Calculated properties

[LDA] tetragonal InAsO4 (#88) (remark: doubtful): hole mass (harmonic mean over directions) = 2.671 m_e
[r2SCAN] orthorhombic Sr3Sn2O7 (#65): hole mass (harmonic mean over directions) = 1.079 m_e
[r2SCAN] monoclinic BaCuSi2P3 (#11): hole mass (harmonic mean over directions) = 0.571 m_e
[r²SCAN+D3(BJ)] monoclinic Sb4O2S2TeSe (#8) (remark: doubtful): hole mass (harmonic mean over directions) = 0.509 m_e
[r2SCAN] monoclinic K2Li2HfSe4 (#12) (remark: doubtful): hole mass (harmonic mean over directions) = 0.598 m_e
[PBEsol] rhombohedral ordered AgCa0.5Sr0.5Cl3 (#146) (remark: doubtful): hole mass (harmonic mean over directions) = 1.325 m_e
[LDA] HfSe2Br2 (C2/m) (remark: doubtful): hole mass (harmonic mean over directions) = 1.467 m_e
[r2SCAN] monoclinic ordered Sc0.5In0.25Al0.25N (#6) (remark: doubtful): hole mass (harmonic mean over directions) = 1.067 m_e
[PBEsol] monoclinic Rb2PbI4 (#12): hole mass (harmonic mean over directions) = 1.222 m_e, shear modulus (Hill average) = 6.27 GPa, Young's modulus (Hill average) = 16.06 GPa, Poisson's ratio (Hill average) = 0.280, longitudinal speed of sound in a polycrystal = 2.068 km/s
[r2SCAN] cubic K2SiCl6 (#225) (remark: doubtful): hole mass (harmonic mean over directions) = 1.442 m_e
[rMS-RPBEl] tetragonal TiSiO4 (#82) (remark: doubtful): hole mass (harmonic mean over directions) = 1.685 m_e
[PBEsol] tetragonal Ag2CdZrTe4 (#121): hole mass (harmonic mean over directions) = 0.783 m_e, shear modulus (Hill average) = 7.02 GPa, Young's modulus (Hill average) = 20.03 GPa, elastic constant C11 = 53.38 GPa, elastic constant C12 = 45.14 GPa
[r²SCAN+rVV10] orthorhombic MgSnZn2O4 (#25) (remark: doubtful): hole mass (harmonic mean over directions) = 1.358 m_e
[LDA] monoclinic BaMgPO4F (#15) (remark: doubtful): hole mass (harmonic mean over directions) = 2.211 m_e
[PBEsol] CdHgZn2TeSe3 (Cm) (remark: doubtful: the gap is so narrow that the bands may be inverted): hole mass (harmonic mean over directions) = 0.078 m_e
[TASK] tetragonal LiCa2AsO (#123): hole mass (harmonic mean over directions) = 0.249 m_e
[PBEsol] orthorhombic Bi4Se3O4 (#38) (remark: doubtful): hole mass (harmonic mean over directions) = 0.406 m_e
[r²SCAN+rVV10] orthorhombic BaCa2O3 (#71) (remark: doubtful): hole mass (harmonic mean over directions) = 0.853 m_e
[mTASK] monoclinic Hf2GePtS8 (#12) (remark: doubtful): hole mass (harmonic mean over directions) = 0.857 m_e
[r2SCAN] monoclinic AlB3P3As (#6): hole mass (harmonic mean over directions) = 0.355 m_e
[N12] monoclinic InGaSSe2 (#9): hole mass (harmonic mean over directions) = 0.517 m_e
[PBEsol] rhombohedral Cs2Pb2O3 (#166): hole mass (harmonic mean over directions) = 0.282 m_e, shear modulus (Hill average) = 14.37 GPa, Young's modulus (Hill average) = 35.46 GPa, elastic constant C11 = 60.83 GPa, elastic constant C12 = 16.74 GPa
[r2SCAN] rhombohedral ordered Cd0.4Zn0.6Te (#160): hole mass (harmonic mean over directions) = 0.291 m_e
[r²SCAN+D4] monoclinic NaH2I (#11) (remark: doubtful): hole mass (harmonic mean over directions) = 1.304 m_e
[PBEsol] monoclinic ordered Cs0.5Rb0.5BiF4 (#5) (remark: doubtful): hole mass (harmonic mean over directions) = 2.217 m_e
[r²SCAN+D3(BJ)] tetragonal MgCd2S2Se (#119): hole mass (harmonic mean over directions) = 0.446 m_e
[r2SCAN] tetragonal RbK4CuO2Se (#123) (remark: doubtful): hole mass (harmonic mean over directions) = 3.518 m_e
[HISS+SOC] BaLaF5 (C2/c) (remark: doubtful): hole mass (harmonic mean over directions) = 2.480 m_e
[vdW-DF-cx+U] rhombohedral LiFeSn2O6 (#146) (remark: not the ground state): hole mass (harmonic mean over directions) = 1.895 m_e, largest spin moment on one atom = 4.293 μB
[r2SCAN] tetragonal NaAlS2 (#122) (remark: doubtful): hole mass (harmonic mean over directions) = 0.806 m_e
[LDA] tetragonal SnCd4Se5 (#82) (remark: doubtful): hole mass (harmonic mean over directions) = 4.868 m_e
[PBEsol] tetragonal Zn2AsI (#122): hole mass (harmonic mean over directions) = 0.231 m_e, shear modulus (Hill average) = 18.34 GPa, Young's modulus (Hill average) = 47.94 GPa, elastic constant C11 = 55.12 GPa, elastic constant C12 = 32.66 GPa, elastic constant C13 = 33.50 GPa